DFT results

r2SCAN-D4//rev-vdW-DF2 gives Dy(C5H5)2Cl sublimation (chain structure, space group P212121, 4 formula units per primitive cell) (remark: the same calculation in rev-vdW-DF2 missed its lab check on differences between like compounds) a static sublimation energy (no vibrations) of 170.7 kJ/mol, a sublimation enthalpy at 298 K of 164.1 kJ/mol and a D4 dispersion part of the static sublimation energy of 49.3 kJ/mol.

HSE06 hybrid DFT predicts that a Pt-for-Sb substitution in orthorhombic antimony selenide in No. 62 (4c site, 6-fold coordinated by selenium, average site–Se distance 2.95 Å) has a distance from the Pt atom to its nearest neighbour, Se (charge +3) of 2.44 Å, a displacement of the Pt atom from the lattice site (charge +3) of 0.65 Å, a distance from the Pt atom to its nearest neighbour, Se (charge -1) of 2.43 Å, a displacement of the Pt atom from the lattice site (charge -1) of 1.09 Å, a distance from the Pt atom to its nearest neighbour, Se (charge -3) of 2.43 Å and a displacement of the Pt atom from the lattice site (charge -3) of 1.82 Å.

r2SCAN molecular dynamics gives one impact of a neutral 50 eV Ar atom on fluorinated monoclinic HfO2(-111), with 18.3 F per nm², after adding 6.1 HF per nm² (normally incident, aim offset 0.1 Å from the highest Hf atom, line passing F (1.6 Å above the top) at 1.11 Å and F (1.2 Å above the top) at 1.72 Å, slab 0 K, depth origin at the host's highest atom, increasing downward, negative above) (remark: the total energy wasn't well conserved; one trajectory, not a mean) a gain in potential energy (at 346.5 fs) of 14.62 eV.

r2SCAN+rVV10 predicts that the band of the rock of CH3 bonded to Si (the 3rd highest in wavenumber of 3 such; one mode per cell) at the reacting site after the step N-H* + SiMe3(NMe2) → N-SiMe3* + HNMe2 on Si(100)-(2×1), with one NH2 and one H on each dimer, and every NH2 on the same side of the row (1.2 nm² cell) (remark: not checked against measurements; the product may have lower forms) has an infrared intensity (per cell, field normal to the surface) of 0.0 km/mol.

PBE0-D3(BJ)/SMD//B3LYP-D4 gives the aqueous cleavage of the Si-H bond of SiH-H on an edge of a ten-atom cage cut from silicon and capped with H, as on a (100) face (a cluster model of silicon) by water (helped by NH3) (3 additional explicit H₂O, etchant at 1 mol L⁻¹, associative reaction path) (remark: this method missed its lab check; the change with temperature is unreliable) a log10 of the Eyring rate per bond in s⁻¹ (80 °C, 1 mol/L of etchant) of -0.9.

r2SCAN+rVV10 predicts that a (110) superlattice of perovskite SrTiO3 and SrSnO3 (1 and 1 cation planes in turn, stress-free) (remark: not checked against measurements) has an energy relative to 0.5 perovskite SrTiO3 + 0.5 perovskite SrSnO3 of 53.1 meV per formula unit.

HSE06 on r2SCAN geometries predicts that a Zn atom (neighbours O at 1.93, 1.93, 2.06 and 2.15 Å; nearest metal Ga at 3.09 Å; 2.27 Å from the defect) at an O vacancy (charge +2; the missing O was bonded to 3 Ga and 1 Zn; nearest metals Zn at 2.3 Å, Ga at 2.4 Å, Ga at 2.5 Å, Ga at 2.6 Å and Ga at 3.2 Å) in gallium zinc oxide (amorphous, 5 Ga per 1 Zn) (remark: such values missed their lab check; a learned potential made the glass; includes a lasting rearrangement of the glass) has a quadrupole coupling C_Q of ⁶⁷Zn of -27.4 MHz and a field-gradient asymmetry η of 0.43.

r2SCAN-D4//rev-vdW-DF2 gives solid Er(iPr-guan)3 (molecular crystal, space group P-1, 2 formula units per primitive cell) (remark: the same calculation in rev-vdW-DF2 missed its lab check on differences between like compounds; melting and decomposition are ignored; this method overstates metal-organics' vapor pressures, on average over tenfold) a log10 of the vapor pressure in Pa (25 °C) of -4.1, a log10 of the vapor pressure in Pa (150 °C) of 2.5, a log10 of the vapor pressure in Pa (200 °C) of 4.2, a log10 of the vapor pressure in Pa (250 °C) of 5.5 and a sublimation temperature at a vapor pressure of 1 Torr of 413 K.

LAK on r2SCAN geometries gives an O atom (bonded to 3 Ga; 2.82 Å from the defect) at interstitial H (charge -1; as a hydroxyl; nearest metals Zn at 2.3 Å, Ga at 2.4 Å, Ga at 2.5 Å, Zn at 2.6 Å and Ga at 3.3 Å) in gallium zinc oxide (amorphous, 2 Ga per 1 Zn) (remark: such values missed their lab check; a learned potential made the glass; it may ionize in a larger cell; metals trap two of the electrons) a quadrupole coupling C_Q of ¹⁷O of 6.14 MHz.

DD-r2SCAN predicts that an As-for-N substitution next to a Cd-for-Ga substitution in wurtzite gallium nitride (energetically preferred configuration in each charge state) (remark: not checked against measurements) has a lowest principal value of the elastic dipole (positive if it expands the crystal) (charge 0) of 23.2 eV, a middle principal value of the elastic dipole (positive if it expands the crystal) (charge 0) of 33.5 eV and a highest principal value of the elastic dipole (positive if it expands the crystal) (charge 0) of 34.8 eV.

HSE06 hybrid DFT predicts that Si on Zr's site next to Si on Zr's site in monoclinic ZrO2 in P21/c (charge +1, spin 1/2, about C1 symmetry, nucleus: O with 4 Zr at 2.15 to 2.37 Å, 2.5 Å from the atom with the most spin) has a principal ¹⁷O hyperfine value (smallest in size) of -7.25 MHz, a principal ¹⁷O hyperfine value (middle in size) of -7.40 MHz, a principal ¹⁷O hyperfine value (largest in size) of -28.3 MHz and a core-polarization part of the isotropic ¹⁷O hyperfine coupling of 5.61 MHz.

HSE06 (relaxed in HSE06) gives an interstitial O2 molecule in amorphous Ga2O3 (remark: a learned potential made the glass; not checked against measurements; only 4 of 8 sites gave a value; it may sooner change its charge at most sites; a lower hop is often missed; one hop doesn't show how mobile it is; the sites that gave a value needn't be typical) a standard deviation over sites beside voids of the lowest single-hop barrier (charge 0, O2 moves to another place) of 0.78 eV.

RPBE//r2SCAN+rVV10 gives the reaction O-H* + ScCp3 → O-Sc(C5H5)2* + CpH (first ligand exchange) on SiO2(101) (α-cristobalite, 4.9 single silanols/nm²) (lateral cell size 1.63 nm²) (remark: not checked against measurements; a ligand has slipped in that state) an adsorption energy before reaction (negative if bound) of 0.40 eV.

ωB97M-V/C-PCM//B3LYP-D4 predicts that the aqueous cleavage of the Si-Si bond of Si(OH)2-Si on an edge of a ten-atom silicon cage capped with H, as on a (100) face (a cluster model of silicon), by F⁻ with NH4⁺ (1 M pre-complexed etchant, +3 explicit H2O, associative route) (remark: this method missed its lab check) has a Gibbs energy of the reactant complex relative to the separated reactants (25 °C) of 12.9 kJ/mol, a Gibbs energy of the first transition state relative to the separated reactants (Si-F forms, 25 °C) of 42.1 kJ/mol, a Gibbs energy of the first intermediate relative to the separated reactants (adduct, 25 °C) of 20.1 kJ/mol, a Gibbs energy of the second transition state relative to the separated reactants (Si-Si breaks, 25 °C) of 29.5 kJ/mol, a Gibbs energy of the second intermediate relative to the separated reactants (with the bond broken and a new group on the center, 25 °C) of 9.5 kJ/mol and a Gibbs energy of the third transition state relative to the separated reactants (H transfer, 25 °C) of 21.8 kJ/mol.

harmonic transition-state theory on r2SCAN+rVV10//rev-vdW-DF2 predicts that Hf(NH3)Br4* dissociation to Hf(NH2)Br4* + H* on the HfN(100) surface exposing both Hf and N (remark: the same calculation in rev-vdW-DF2 missed its lab check on barriers; a much lower path may exist) has a log10 of the forward rate constant in s⁻¹ (200 °C) of -5.0, a log10 of the forward rate constant in s⁻¹ (300 °C) of -2.0, a log10 of the forward rate constant in s⁻¹ (400 °C) of 0.1 and a log10 of the backward rate constant in s⁻¹ (300 °C, per site at unit coverages) of -9.6.

r2SCAN+rVV10//rev-vdW-DF2 predicts that dissociation of adsorbed SiH3CH3 into adsorbed CH3 and SiH3 on the (110) surface of tetragonal MoSi2, Mo/Si-terminated (remark: not checked against measurements) has a reaction energy (each species adsorbed separately) of 0.61 eV.

r2SCAN on HSE06 geometries predicts that a Mg substitutional next to a S substitutional in C (carbon) in No. 227 (charge +1, spin 1/2, about C3v symmetry, nucleus: S with 3 C at 1.75 Å and 1 Mg at 2.16 Å, part of the defect, 2.52 Å from the atom with the most spin) (remark: the isotropic part lacks core polarization) has an isotropic ³³S hyperfine coupling a of 262 MHz and an axial ³³S hyperfine coupling b (A∥ = a + 2b) of 14.9 MHz.

HSE06 on r2SCAN geometries predicts that a Zn atom (bonded to 4 O; 2.13 Å from the defect) at an O vacancy (charge +2; the missing O was bonded to 5 Zn; nearest metals Zn at 2.0 Å, Zn at 2.1 Å, Zn at 2.1 Å, Zn at 2.5 Å and Zn at 2.5 Å) in indium zinc oxide (amorphous, 1 In per 2 Zn) (remark: such values missed their lab check; a learned potential made the glass; includes a lasting rearrangement of the glass) has a quadrupole coupling C_Q of ⁶⁷Zn of 29.3 MHz.

HSE06-D3(BJ)//r2SCAN+rVV10 with a ωB97M-V cluster correction predicts that the reaction N-H* + SiHMe(OEt)2 → N-SiHMe(OEt)* + EtOH (first ligand exchange) on β-Si3N4(0001) surface with 6.0 NH2/nm² and 6.0 NH/nm² (lateral cell size 1.50 nm²) (remark: not checked against measurements) has an adsorption energy before reaction (negative if bound) of -0.74 eV, a reaction energy (from the separated reactants to the separated products) of -0.03 eV, a reaction energy (from the separated reactants to the adsorbed products, before desorption) of -0.18 eV and a desorption energy of the gaseous product of 0.16 eV.

r2SCAN meta-GGA predicts that a regular In–O bond near the Al2O3/cation-terminated In0.5Ga0.5As(001) interface (0.5 Å into the amorphous Al2O3 from interface 1, the upper cation-terminated (001) face of In0.5Ga0.5As against Al2O3, total charge 0, reaction: among the atoms of In-O + H2, a step that breaks As-In, As-In, Ga-O, In-O and H-H and forms In-O, In-O, Ga-H and O-H) (remark: one path at one site in one model; a more direct path may be much lower; not checked against measurements) has a forward barrier of 0.55 eV.

r2SCAN meta-GGA predicts that an O atom (bonded to 1 In, 1 Ga and 1 Zn; to 1 In, 2 Ga and 1 Zn without the defect; 2.95 Å from the defect) at interstitial H (charge +1; as a hydroxyl; nearest metals Zn at 2.4 Å, Ga at 2.4 Å, Zn at 2.6 Å, In at 2.7 Å and Ga at 3.3 Å) in amorphous In-Ga-Zn-O (In:Ga:Zn = 1:1:4) (remark: not checked against measurements; a learned potential made the glass; includes a lasting rearrangement of the glass; without the cell's charged background, about 0.2 eV higher per unit of positive charge; with the core hole its sign may differ) has an initial-state O 1s binding-energy shift (relative to its element's mean in the defect-free film) of -0.10 eV and an initial-state O 1s binding-energy shift (relative to the same atom without the defect) of -0.36 eV.

r2SCAN on r2SCAN+rVV10 geometries gives a surface O atom (bonded to 4 Zn; 1.7 Å below the adsorbate-free surface's top heavy atom) beside reacted hexafluoroacetylacetone (enol) (split into C5HF6O2 (on Zn) and H (on O)) on fluorinated hexagonal (wurtzite) ZnO(10-10) with a surface F density of 11.9 nm⁻² (areal coverage of 0.75 per square nanometer) (remark: the surface is metastable, as it has a lower form; other products may be lower) a Bader charge of O (ground state) of -1.23 e and a Bader charge of O (with the core hole, counting its charge) of -0.78 e.

r2SCAN molecular dynamics predicts that the antimony recoil atom in GaSb (gallium antimonide) in No. 216 (144-atom simulation box at 0 K, 4 bonded Ga neighbours, impulse along [0.75 0.4 1] at 54° to the direction towards one of them, Sb atom 4.1 Å forward along the recoil axis and 1.4 Å off it) (remark: not checked against measurements; from the kinematics of one head-on collision with a free atom) has a minimum H ion energy to give the threshold recoil (for any lasting damage) of 384 eV, a minimum He ion energy to give the threshold recoil (for any lasting damage) of 101 eV, a minimum B ion energy to give the threshold recoil (for any lasting damage) of 41.7 eV, a minimum F ion energy to give the threshold recoil (for any lasting damage) of 26.8 eV, a minimum Ar ion energy to give the threshold recoil (for any lasting damage) of 16.8 eV and a minimum As ion energy to give the threshold recoil (for any lasting damage) of 13.3 eV.

PBEsol in Quantum ESPRESSO on r2SCAN+rVV10 geometries predicts that a shorted capacitor of tetragonal (P4mm) BaTiO3 (001) between TiC(001) electrodes (17 cation planes thick, ending in TiO2, rock-salt TiC strained to fit the film, abrupt single-domain model) (remark: not checked against measurements; the electrode is strained by up to 8.2%; carriers spilled into the film in r2SCAN+rVV10, so barriers and fields reflect a pinned band edge, not the interface) has an out-of-plane electric field in the film (negative if it opposes the polarization) of -2.4 MV/cm.